Simulation summary

Task: estimate the DFT-PBEsol result for ScGaN₂ in P4/mmm (external pressure of 3 GPa).
Answer: calculated band gap 0.0 eV

Q: What does DFT-PBEsol give for MoPt2Si3 in Pmc21 (-1% biaxial strain in the (001) plane)?
A: The calculated band gap is 0.0 eV.

Q: What does PBE+D3(BJ) give for In₂GaAs₃ in Imm2 (+1% biaxial strain parallel to (001))?
A: The calculated band gap is 0.0 eV.

Task: estimate the DFT (LDA) result for WMoSeTe3 in P3m1.
Answer: calculated band gap 0.6 eV

Task: estimate the DFT-HSE06 result for CdMgSn₂O₆ in R3.
Answer: calculated band gap 3.2 eV

Task: estimate the PBE+D3(BJ) result for CdZnTe₂ in P3m1.
Answer: calculated band gap 0.9 eV

Q: What does SCAN give for B₂Al₃As₃Sb₂ in R3m?
A: The calculated band gap is 0.0 eV.

Task: estimate the vdW-DF-cx result for LaAuCdCu in F4̄3m (external pressure of 8 GPa).
Answer: calculated band gap 0.0 eV